Compound	Space group	Method	Result
Sc2Ir3PtSi4	P-4m2	r2SCAN	C11 261 GPa; C12 146 GPa; C13 166 GPa; C33 301 GPa; C44 59.7 GPa; C66 84.2 GPa
Ta₈Mo	I4/mmm	r2SCAN	Ta 5d electron count per atom (filled states) 4.0; occupied Ta 5d band centre relative to EF -1.77 eV; Mo 4d electron count per atom (filled states) 5.3; occupied Mo 4d band centre relative to EF -1.92 eV